compound; symmetry; system; theory; exothermicity of the O2 uptake reaction [eV per molecule]; first-step O2 uptake by mass [%]
Li5Sr2Pd5; Pmmm; species: O2; r²SCAN; 11.51; 1.3
Sc2SbO; Pmmn; species: O2; r²SCAN; 12.19; 3.5
SrCu4As2; R-3m; species: O2; r²SCAN; 6.01; 1.6
DyNi4Al; Cmmm; species: O2; r²SCAN; 11.37; 4.5
MoTc2B; Cmcm; species: O2; r²SCAN; 6.78; 7.9
Sc5As4Se; Immm; species: O2; r2SCAN+rVV10; 9.68; 1.3